L12 FePt3 in Pm-3m, cubic by OFR2 (remark: not the ground state) => density of states N(E) averaged over approximately EF ± 0.4 eV 0.988 states/eV per atom, spin polarization near EF -34.38 %, largest atomic spin magnetic moment 3.319 μ_B [expt.: ordered moment = 3.3 μB (Cu3Au type, for Fe, 0 K, saturation moment)]
Mg4Pt2PdAu in R-3m, rhombohedral, neutral vacancy on the Au sublattice, 32-atom cell by SCAN => density of states N(E) averaged over approximately EF ± 0.4 eV 0.318 states/eV per atom